Computed values

[r2SCAN+rVV10] chalcostibite CuS2Sb, (010) facet, top layer CuS2Sb, then CuS2Sb: empty surface states below conduction bottom = 0.11 eV, tensile surface stress averaged over directions = 0.2 N/m
[r2SCAN] monoclinic RhSiTe [P21/c], (100) facet, top layer Te, then Rh: empty surface states below conduction bottom = 0.12 eV, tensile surface stress averaged over directions = 2.6 N/m
[r2SCAN] tetragonal O6Ta2Zn [P42/mnm], (110) facet, top layer 2 O, then O: empty surface states below conduction bottom = 0.26 eV, tensile surface stress averaged over directions = 0.5 N/m
[r2SCAN] rhombohedral F3Ir [R-3c], (10-10) facet, top layer F3Ir, then F3Ir: empty surface states below conduction bottom = 1.13 eV, tensile surface stress averaged over directions = 0.6 N/m
[r2SCAN] orthorhombic InO3Sc [Pnma], (100) facet, top layer 2 O, then O: empty surface states below conduction bottom = 1.30 eV, tensile surface stress averaged over directions = 1.5 N/m
[r2SCAN+rVV10] tetragonal CaNSbSr2 [P4/mmm], (110) facet, top layer a half layer of Sr, then CaSbN (remark: The ionisation energy lies outside the usual range, so it may be wrong): empty surface states below conduction bottom = 0.28 eV, tensile surface stress averaged over directions = 0.6 N/m
[r2SCAN] CuNbF6 [Fm-3m], (111) surface, ending in half a plane of Cu over 3 F: empty surface states below conduction bottom = 0.16 eV, tensile surface stress averaged over directions = 0.1 N/m
[r2SCAN+U] triclinic CaNiO7P2 [P-1], (100) facet, top layer O, then O and O: empty surface states below conduction bottom = 0.35 eV, tensile surface stress averaged over directions = 1.4 N/m
[r2SCAN] In2AlP3 [I-4m2], (100) surface, ending in In2AlP3 over In2AlP3: empty surface states below conduction bottom = 0.34 eV, tensile surface stress averaged over directions = 0.5 N/m
[r2SCAN+U] monoclinic NiO6ScSr3 [C2/c], (001) facet, top layer a half layer of Ni, then O: empty surface states below conduction bottom = 0.12 eV, tensile surface stress averaged over directions = -0.1 N/m
[r2SCAN] tetragonal CaCu2La2O6 [I4/mmm], (101) facet, top layer CuO, then O: empty surface states below conduction bottom = 0.25 eV, tensile surface stress averaged over directions = 1.4 N/m
[r2SCAN] orthorhombic BaO7Si2Zn2 [Cmcm], (001) facet, top layer a half layer of Zn, then 2 O: empty surface states below conduction bottom = 0.12 eV, tensile surface stress averaged over directions = 1.0 N/m
[r2SCAN+rVV10] monoclinic BP2Rb3 [C2/c], (001) facet, top layer Rb, then P: empty surface states below conduction bottom = 0.49 eV, tensile surface stress averaged over directions = 0.2 N/m
[r2SCAN+rVV10] orthorhombic SeSn [Pnma], (011) facet, top layer Se, then Sn: empty surface states below conduction bottom = 0.12 eV, tensile surface stress averaged over directions = 0.2 N/m
[r2SCAN+U] Ba2NiTeO6 [R-3m], (10-14) surface, ending in half a plane of Ba over O: empty surface states below conduction bottom = 0.34 eV, tensile surface stress averaged over directions = 0.8 N/m
[r2SCAN] triclinic Gd2O14S2Te2Zn [P-1], (001) facet, top layer a half layer of Zn, then O: empty surface states below conduction bottom = 0.49 eV, tensile surface stress averaged over directions = -0.1 N/m
[r2SCAN+U] double perovskite NiO6Sr2Te [C2/m], (20-1) facet, top layer a half layer of Ni, then SrO2: empty surface states below conduction bottom = 0.20 eV, tensile surface stress averaged over directions = -1.0 N/m
[r2SCAN] rock-salt ZnO [Fm-3m], (210) surface, ending in ZnO over ZnO: empty surface states below conduction bottom = 0.15 eV, tensile surface stress averaged over directions = 1.5 N/m
[r2SCAN+rVV10] CuAu-ordered InAlAs2 [P-4m2], (001) surface, ending in half a plane of In over As: empty surface states below conduction bottom = 0.14 eV, tensile surface stress averaged over directions = 0.4 N/m
[r2SCAN+U] rhombohedral Bi3Mn2O14Sb3 [R-3m], (01-12) facet, top layer a half layer of Bi2Sb2, then O: empty surface states below conduction bottom = 1.12 eV, tensile surface stress averaged over directions = 1.9 N/m
[r2SCAN] Sr2Cu2CoO2S2 [I4/mmm], (103) surface, ending in half a plane of OS2 over Cu: empty surface states below conduction bottom = 0.31 eV, tensile surface stress averaged over directions = 0.4 N/m
[r2SCAN+rVV10] BaIn2As2 [P2/m], (10-1) surface, ending in half a plane of Ba over Ba: empty surface states below conduction bottom = 0.16 eV, tensile surface stress averaged over directions = -0.1 N/m
[r2SCAN+rVV10] tetragonal Ga2S2Se [I41md], (110) facet, top layer Ga, then a half layer of S and Se: empty surface states below conduction bottom = 0.12 eV, tensile surface stress averaged over directions = -0.2 N/m
[r2SCAN] chalcopyrite MgP2Si, (110) facet, top layer P, then MgSi: empty surface states below conduction bottom = 0.21 eV, tensile surface stress averaged over directions = 0.9 N/m